{"compound": "Ga2InLuO6", "space_group": "P-3m1", "method": "PBE", "remark": "doubtful: it includes the strain energy of another functional's geometry", "E_f [eV per atom]": -2.29}
{"compound": "ReNaO4", "space_group": "I41/a", "lab value": "formation enthalpy -249.4 kcal/mol (298 K)", "method": "RPBE", "remark": "doubtful: it includes the strain energy of another functional's geometry", "E_f [eV per atom]": -1.70}